DFT results

When a 2D form of MoS3Se3W2 (both in-plane lattice constants changed by +3%) is calculated with GFN1-xTB (tight binding), the mh* (harmonic average over directions) is 1.182 m_0, the energy relative to the unstrained structure is 19.59 meV per atom and the average in-plane stress σ2D (+ tensile, − compressive) is 3.216 N/m.